{"compound": "electron-impact fragmentation of CF₃OCH₃ gas into the cation CF₃OCH₂⁺ and the atomic anion H⁻", "system": "parent molecule: methyl trifluoromethyl ether", "method": "ωB97M-V//ωB97X-D3(BJ)", "remark": "not checked against measurements", "0 K thermochemical threshold energy [eV]": 11.54}